First-principles data

Calculations on a (10-10)-oriented film of Sc3As2S (around 10 Å thick, {211} surface in the parent cubic setting, substitutional Bi on the outermost Sc sites) with DFT (PBEsol) yield a density of states within about 0.2 eV of the Fermi energy of 0.271 states/eV per atom. With hybrid DFT (HSE06), we obtain for the (110) surface of Sr4Mg3Ag (P4/mmm) (5.7 Å film) (remark: doubtful) a density of states within about 0.2 eV of the Fermi energy of 0.824 states/eV per atom. Calculations on the (100) surface of BaMg2Ge2 (I4/mmm) (6.9 Å film) with rVV10 yield a density of states within about 0.2 eV of the Fermi energy of 0.532 states/eV per atom. With hybrid DFT (HSE06), we obtain for Y5Sc4Rh4 (101) (I4/m, #87) (film 7.8 angstroms in thickness) a density of states within about 0.2 eV of the Fermi energy of 0.618 states/eV per atom. With DFT (PBEsol), we obtain for IrIn2O6 (001) (Pnnm, #58) (film 8.7 angstroms in thickness) a density of states within about 0.2 eV of the Fermi energy of 0.536 states/eV per atom. With hybrid DFT (HSE06), we obtain for Sc5Au4In (101) (P4/mmm, #123) (film 13.2 angstroms in thickness) a density of states within about 0.2 eV of the Fermi energy of 0.422 states/eV per atom. With DFT (PBEsol), we obtain for UAu2Al2 (110) (Cmme, #67) (film 4.3 angstroms in thickness) (remark: not the ground state) a density of states within about 0.2 eV of the Fermi energy of 1.912 states/eV per atom and a DOS spin polarization near E_F of 58.18 %. Calculations on the (110) surface of Y5SbBi4 (I4/m) (13.9 Å film) with DFT (r2SCAN) yield a density of states within about 0.2 eV of the Fermi energy of 0.078 states/eV per atom. Calculations on CaPd2Sn (100) (Pmmn, #59) (film 11.4 angstroms in thickness) with DFT (PBEsol) yield a density of states within about 0.2 eV of the Fermi energy of 0.436 states/eV per atom. With DFT (r2SCAN), we obtain for MgSc4Ag5 (P4/mmm, #123) a density of states within about 0.2 eV of the Fermi energy of 0.703 states/eV per atom. With HISS+SOC, we obtain for a two-dimensional structure of MoVTe4 (Cm, #8) (3-layer-thick film) a density of states within about 0.2 eV of the Fermi energy of 0.317 states/eV per atom. Calculations on a (100) film of MgY2S3 (about 8 Å thick ({110} on the underlying cubic axes), with Sc for the outermost Y) with DFT (r2SCAN) yield a density of states within about 0.2 eV of the Fermi energy of 0.537 states/eV per atom.